Within r2SCAN, LaGdO3 (Pnma, orthorhombic) is found to have a formation energy of -3.68 eV/atom.
Ti15TeO32 (P1, triclinic) was studied in r2SCAN, where its G-modulus equals 93 GPa and its elastic modulus (E) equals 239 GPa.
The (102) surface of HfTi3O8 (P21, monoclinic) was studied in r2SCAN, where its valence band maximum below the vacuum level equals 7.52 eV.
Within r2SCAN, LaNiC2 (Amm2, orthorhombic) is found to have a formation energy of -0.34 eV/atom.